DFT results

monoclinic ZrO2 (P21/c), Sc on Zr's site next to Y on Zr's site, charge -1, spin 1/2, about C1 symmetry, nucleus: Zr with 7 O at 2.06 to 2.29 Å, 4.88 Å from the atom with the most spin / DD-PBE0 on HSE06 geometries (remark: this charge is never the stable one) / ⁹¹Zr quadrupole coupling constant C_Q: -23.1 MHz / site spin magnetisation (Voronoi-cell integration): 0.001 electrons
ordered Hf0.5Zr0.5O2 (Pc, No. 7), nearest-neighbor W_Hf–Y_Hf pair, polar orthorhombic phase, Hf and Zr in alternate (001) planes, charge -1, spin 1, about C1 symmetry, nucleus: Zr with 7 O at 2.05 to 2.24 Å, 3.43 Å from the atom with the most spin / PBEsol on HSE06 geometries (remark: not checked against measurements) / ⁹¹Zr quadrupole coupling constant C_Q: -18.7 MHz